First-principles data

compound & space group & case & experiment & theory & result \\
\hline
orthorhombic BaSi$_{2}$ & - & - & thermal conductivity = 1.55 W/(m K) (293 K) & Boltzmann equation in r2SCAN & share of the lattice thermal conductivity that is tunnelling between modes at 300 K by the Boltzmann equation in r2SCAN 7.00 %; ratio of the lattice thermal conductivity in r2SCAN at 300 K in the best direction to that in the worst 1.22; lattice thermal conductivity in r2SCAN at 300 K in the worst direction 1.31 W/(m K); mean width of the phonons, as a share of their frequency, in r2SCAN at 300 K 2.4 %; mean lattice thermal conductivity at 300 K by the Boltzmann equation in r2SCAN 1.44 W/(m K) \\
Cu$_{2}$NiTeO$_{6}$ & I2$_{1}$2$_{1}$2$_{1}$ & - & - & Boltzmann equation in r2SCAN+U & share of the lattice thermal conductivity that is tunnelling between modes at 300 K by the Boltzmann equation in r2SCAN+U 54.15 %; mean width of the phonons, as a share of their frequency, at 300 K by the Boltzmann equation in r2SCAN+U 7.18 % \\
La$_{6}$Rh$_{2}$Ag & P$\bar{3}$1m & - & - & r²SCAN & formation energy -0.38 eV per atom \\
TiRu6P4 & P-6m2 & - & - & r2SCAN, from the Fermi surface & mean plasma frequency 2.72 eV \\
Ti$_{3}$V$_{2}$O$_{9}$ & C2/c & - & - & Boltzmann equation in r2SCAN+U & share of the lattice thermal conductivity that is tunnelling between modes at 300 K by the Boltzmann equation in r2SCAN+U 14.56 %; mean width of the phonons, as a share of their frequency, in r2SCAN+U at 300 K 2.4 % \\
PdCu$_{5}$Al$_{2}$ & Pbam & - & - & r²SCAN & width of the hyperbolic range of photon energy 0.00 eV; chroma C* 15; lightness L* 79.9; redness a* 9; yellowness b* 12; least plasma energy over polarisations 6.71 eV \\
AuCu3-type ScIn3 & Pm-3m & (221) surface & - & r²SCAN & work function 4.00 eV \\
W$_{3}$Mn$_{20}$C$_{6}$ & R$\bar{3}$m & - & - & r²SCAN & bulk modulus 144 GPa \\